{"formula": "(104)-oriented Co1 Fe2 Ni1 surface", "sg": "Pmmm, No. 47", "xc": "r²SCAN", "work function [eV]": 4.79}
{"formula": "(100)-oriented Ir4 K1 O8 surface", "sg": "I4/m, No. 87", "xc": "GGA-PBEsol", "work function [eV]": 4.46}
{"formula": "(0001)-oriented Sn3 Ti3 V2 surface", "sg": "P6_3/mcm, No. 193", "xc": "r²SCAN", "work function [eV]": 4.08}
{"formula": "(100)-oriented Pa1 S1 surface", "sg": "Fm-3m, No. 225", "xc": "r²SCAN", "work function [eV]": 2.64}